Simulation summary

- SrZn2Ga2 in I4/mmm: r2SCAN meta-GGA zz component of the Sr electric-field-gradient tensor in its principal axis system 2.37 ×10²¹ V/m², asymmetry parameter η of the Sr EFG tensor 0.00, magnitude of the Sr quadrupole coupling constant 17.5 MHz, frequency of the uppermost Sr NQR line 2.91 MHz, zz component of the Zn electric-field-gradient tensor in its principal axis system -1.96 ×10²¹ V/m², asymmetry parameter η of the Zn EFG tensor 0.00
- La2Pd9Al16 in Immm: r2SCAN meta-GGA zz component of the La electric-field-gradient tensor in its principal axis system -8.52 ×10²¹ V/m², asymmetry parameter η of the La EFG tensor 0.05, magnitude of the La quadrupole coupling constant 42.4 MHz, frequency of the uppermost La NQR line 9.09 MHz
- Li3Mn4PaO12 in Im-3: r2SCAN+U zz component of the Li electric-field-gradient tensor in its principal axis system 0.35 ×10²¹ V/m², asymmetry parameter η of the Li EFG tensor 0.20, magnitude of the Li quadrupole coupling constant 0.334 MHz, frequency of the uppermost Li NQR line 0.168 MHz, zz component of the Mn electric-field-gradient tensor in its principal axis system -1.99 ×10²¹ V/m², asymmetry parameter η of the Mn EFG tensor 0.00
- CsVSe3 in C2221: r2SCAN+rVV10 zz component of the Cs electric-field-gradient tensor in its principal axis system 2.41 ×10²¹ V/m², asymmetry parameter η of the Cs EFG tensor 0.78, magnitude of the Cs quadrupole coupling constant 0.200 MHz, frequency of the uppermost Cs NQR line 0.040 MHz, zz component of the V electric-field-gradient tensor in its principal axis system -3.08 ×10²¹ V/m², asymmetry parameter η of the V EFG tensor 0.65
- Cr2ZrSbO8 in Cmmm: r2SCAN+U zz component of the Cr electric-field-gradient tensor in its principal axis system -2.54 ×10²¹ V/m², asymmetry parameter η of the Cr EFG tensor 0.12, magnitude of the Cr quadrupole coupling constant 9.23 MHz, frequency of the uppermost Cr NQR line 4.62 MHz, zz component of the Zr electric-field-gradient tensor in its principal axis system 10.3 ×10²¹ V/m², asymmetry parameter η of the Zr EFG tensor 0.21
- EuMgNiH4 in P213: r2SCAN meta-GGA zz component of the Eu electric-field-gradient tensor in its principal axis system 16.5 ×10²¹ V/m², asymmetry parameter η of the Eu EFG tensor 0.00, magnitude of the Eu quadrupole coupling constant 361 MHz, frequency of the uppermost Eu NQR line 108 MHz, zz component of the Mg electric-field-gradient tensor in its principal axis system 2.52 ×10²¹ V/m², asymmetry parameter η of the Mg EFG tensor 0.00
- Ba4PbBr10 in Immm: r2SCAN+rVV10 zz component of the Pb electric-field-gradient tensor in its principal axis system 2.12 ×10²¹ V/m², asymmetry parameter η of the Pb EFG tensor 0.92
- C8H5ClIN3 in Pna21: r2SCAN+rVV10 zz component of the I electric-field-gradient tensor in its principal axis system 122 ×10²¹ V/m², asymmetry parameter η of the I EFG tensor 0.08, magnitude of the I quadrupole coupling constant 2027 MHz, frequency of the uppermost I NQR line 607 MHz, zz component of the Cl electric-field-gradient tensor in its principal axis system 35.0 ×10²¹ V/m², asymmetry parameter η of the Cl EFG tensor 0.11
- CsCe2CuS4 in Cmcm: r2SCAN+rVV10 zz component of the Cs electric-field-gradient tensor in its principal axis system -5.03 ×10²¹ V/m², asymmetry parameter η of the Cs EFG tensor 0.72, magnitude of the Cs quadrupole coupling constant 0.417 MHz, frequency of the uppermost Cs NQR line 0.084 MHz, zz component of the Cu electric-field-gradient tensor in its principal axis system -2.29 ×10²¹ V/m², asymmetry parameter η of the Cu EFG tensor 0.19
- YFe4Ni8 in I4/mmm: r2SCAN meta-GGA zz component of the Y electric-field-gradient tensor in its principal axis system 1.42 ×10²¹ V/m², asymmetry parameter η of the Y EFG tensor 0.00, zz component of the Fe electric-field-gradient tensor in its principal axis system -6.92 ×10²¹ V/m², asymmetry parameter η of the Fe EFG tensor 0.69
- dipotassium tetrachlorocobaltate in P21/c: r2SCAN+U+rVV10 zz component of the Co electric-field-gradient tensor in its principal axis system 0.75 ×10²¹ V/m², asymmetry parameter η of the Co EFG tensor 0.67, magnitude of the Co quadrupole coupling constant 7.59 MHz, frequency of the uppermost Co NQR line 1.55 MHz
- K2Cu2SeS in Amm2: r2SCAN+rVV10 zz component of the Cu electric-field-gradient tensor in its principal axis system -8.77 ×10²¹ V/m², asymmetry parameter η of the Cu EFG tensor 0.07, magnitude of the Cu quadrupole coupling constant 46.6 MHz, frequency of the uppermost Cu NQR line 23.3 MHz, zz component of the Se electric-field-gradient tensor in its principal axis system -12.5 ×10²¹ V/m², asymmetry parameter η of the Se EFG tensor 0.90
- SrHgAl2Br8 in R-3: r2SCAN+rVV10 zz component of the Sr electric-field-gradient tensor in its principal axis system -0.181 ×10²¹ V/m², asymmetry parameter η of the Sr EFG tensor 0.00, magnitude of the Sr quadrupole coupling constant 1.34 MHz, frequency of the uppermost Sr NQR line 0.223 MHz, zz component of the Al electric-field-gradient tensor in its principal axis system -1.90 ×10²¹ V/m², asymmetry parameter η of the Al EFG tensor 0.00
- VW2Mo in Immm: r2SCAN meta-GGA zz component of the V electric-field-gradient tensor in its principal axis system 0.68 ×10²¹ V/m², asymmetry parameter η of the V EFG tensor 0.81, magnitude of the V quadrupole coupling constant 0.861 MHz, frequency of the uppermost V NQR line 0.171 MHz, zz component of the W electric-field-gradient tensor in its principal axis system -4.88 ×10²¹ V/m², asymmetry parameter η of the W EFG tensor 0.99
- LaMgNiGe2 in P4/nmm: r2SCAN meta-GGA zz component of the La electric-field-gradient tensor in its principal axis system 6.91 ×10²¹ V/m², asymmetry parameter η of the La EFG tensor 0.00, magnitude of the La quadrupole coupling constant 34.4 MHz, frequency of the uppermost La NQR line 7.38 MHz, zz component of the Mg electric-field-gradient tensor in its principal axis system -0.65 ×10²¹ V/m², asymmetry parameter η of the Mg EFG tensor 0.00
- TlBi2Br7 in P-1: r2SCAN+rVV10 zz component of the Tl electric-field-gradient tensor in its principal axis system 2.78 ×10²¹ V/m², asymmetry parameter η of the Tl EFG tensor 0.81
- BaAgAl in C2/m: r2SCAN meta-GGA zz component of the Ba electric-field-gradient tensor in its principal axis system 8.22 ×10²¹ V/m², asymmetry parameter η of the Ba EFG tensor 0.57, magnitude of the Ba quadrupole coupling constant 46.9 MHz, frequency of the uppermost Ba NQR line 24.7 MHz, zz component of the Ag electric-field-gradient tensor in its principal axis system 11.8 ×10²¹ V/m², asymmetry parameter η of the Ag EFG tensor 0.61
- CsPbBiTe3 in P21/m: r2SCAN+rVV10 zz component of the Bi electric-field-gradient tensor in its principal axis system -10.8 ×10²¹ V/m², asymmetry parameter η of the Bi EFG tensor 0.29, magnitude of the Bi quadrupole coupling constant 110 MHz, frequency of the uppermost Bi NQR line 18.3 MHz
- AgCd3Hf3F20 in P63/m: r2SCAN meta-GGA zz component of the Ag electric-field-gradient tensor in its principal axis system 24.8 ×10²¹ V/m², asymmetry parameter η of the Ag EFG tensor 0.00, zz component of the Cd electric-field-gradient tensor in its principal axis system 5.76 ×10²¹ V/m², asymmetry parameter η of the Cd EFG tensor 0.77, zz component of the Hf electric-field-gradient tensor in its principal axis system 8.29 ×10²¹ V/m², asymmetry parameter η of the Hf EFG tensor 0.42
- LiBaInSb2 in I-4m2: r2SCAN+rVV10 zz component of the Li electric-field-gradient tensor in its principal axis system -0.057 ×10²¹ V/m², asymmetry parameter η of the Li EFG tensor 0.00, magnitude of the Li quadrupole coupling constant 0.055 MHz, frequency of the uppermost Li NQR line 0.028 MHz, zz component of the Ba electric-field-gradient tensor in its principal axis system 1.48 ×10²¹ V/m², asymmetry parameter η of the Ba EFG tensor 0.00
- CsSc2Cl7 in P21/m: r2SCAN+rVV10 zz component of the Cs electric-field-gradient tensor in its principal axis system -2.01 ×10²¹ V/m², asymmetry parameter η of the Cs EFG tensor 0.41, magnitude of the Cs quadrupole coupling constant 0.167 MHz, frequency of the uppermost Cs NQR line 0.035 MHz, zz component of the Sc electric-field-gradient tensor in its principal axis system -2.60 ×10²¹ V/m², asymmetry parameter η of the Sc EFG tensor 0.38
- BYF in C2/m: r2SCAN meta-GGA zz component of the Ba electric-field-gradient tensor in its principal axis system 3.70 ×10²¹ V/m², asymmetry parameter η of the Ba EFG tensor 0.36, magnitude of the Ba quadrupole coupling constant 21.1 MHz, frequency of the uppermost Ba NQR line 10.8 MHz, zz component of the Y electric-field-gradient tensor in its principal axis system 4.03 ×10²¹ V/m², asymmetry parameter η of the Y EFG tensor 0.09
- YHfCo2 in P4/mmm: r2SCAN meta-GGA zz component of the Co electric-field-gradient tensor in its principal axis system -0.11 ×10²¹ V/m², asymmetry parameter η of the Co EFG tensor 0.00, magnitude of the Co quadrupole coupling constant 1.08 MHz, frequency of the uppermost Co NQR line 0.231 MHz
- YCuW2O8 in P-1: r2SCAN meta-GGA zz component of the W electric-field-gradient tensor in its principal axis system 20.3 ×10²¹ V/m², asymmetry parameter η of the W EFG tensor 0.76
- Hf2Mo2C3 in C2/m: r2SCAN meta-GGA zz component of the Hf electric-field-gradient tensor in its principal axis system 12.3 ×10²¹ V/m², asymmetry parameter η of the Hf EFG tensor 0.02, magnitude of the Hf quadrupole coupling constant 1005 MHz, frequency of the uppermost Hf NQR line 215 MHz, zz component of the Mo electric-field-gradient tensor in its principal axis system -10.9 ×10²¹ V/m², asymmetry parameter η of the Mo EFG tensor 0.15
- beta-silver monoiodide in P63mc: r2SCAN+rVV10 zz component of the Ag electric-field-gradient tensor in its principal axis system -0.055 ×10²¹ V/m², asymmetry parameter η of the Ag EFG tensor 0.00, zz component of the I electric-field-gradient tensor in its principal axis system 0.67 ×10²¹ V/m², asymmetry parameter η of the I EFG tensor 0.00, magnitude of the I quadrupole coupling constant 11.2 MHz, frequency of the uppermost I NQR line 3.37 MHz
- Au2Zn4Ga in C2/m: r2SCAN meta-GGA zz component of the Ga electric-field-gradient tensor in its principal axis system 4.93 ×10²¹ V/m², asymmetry parameter η of the Ga EFG tensor 0.92, magnitude of the Ga quadrupole coupling constant 20.4 MHz, frequency of the uppermost Ga NQR line 11.5 MHz
- Y2AuIn in P4/mmm: r2SCAN meta-GGA zz component of the Y electric-field-gradient tensor in its principal axis system 0.32 ×10²¹ V/m², asymmetry parameter η of the Y EFG tensor 0.00, zz component of the In electric-field-gradient tensor in its principal axis system -7.82 ×10²¹ V/m², asymmetry parameter η of the In EFG tensor 0.00, magnitude of the In quadrupole coupling constant 146 MHz, frequency of the uppermost In NQR line 24.3 MHz
- PbCu(SO4)(OH)2 in P21/m: r2SCAN+U+rVV10 zz component of the S electric-field-gradient tensor in its principal axis system -1.04 ×10²¹ V/m², asymmetry parameter η of the S EFG tensor 0.47, magnitude of the S quadrupole coupling constant 1.75 MHz, frequency of the uppermost S NQR line 0.906 MHz
- Ca2InVO6 in P21/c: r2SCAN meta-GGA zz component of the Ca electric-field-gradient tensor in its principal axis system -2.29 ×10²¹ V/m², asymmetry parameter η of the Ca EFG tensor 0.19, magnitude of the Ca quadrupole coupling constant 2.26 MHz, frequency of the uppermost Ca NQR line 0.482 MHz, zz component of the In electric-field-gradient tensor in its principal axis system -2.00 ×10²¹ V/m², asymmetry parameter η of the In EFG tensor 0.39
- Co2RuZnN in P4/mmm: r2SCAN meta-GGA zz component of the Co electric-field-gradient tensor in its principal axis system -2.38 ×10²¹ V/m², asymmetry parameter η of the Co EFG tensor 0.03, magnitude of the Co quadrupole coupling constant 24.2 MHz, frequency of the uppermost Co NQR line 5.19 MHz, zz component of the Ru electric-field-gradient tensor in its principal axis system 1.80 ×10²¹ V/m², asymmetry parameter η of the Ru EFG tensor 0.00
- C8H6IN3 in Pna21: r2SCAN+rVV10 zz component of the I electric-field-gradient tensor in its principal axis system 121 ×10²¹ V/m², asymmetry parameter η of the I EFG tensor 0.05, magnitude of the I quadrupole coupling constant 2013 MHz, frequency of the uppermost I NQR line 603 MHz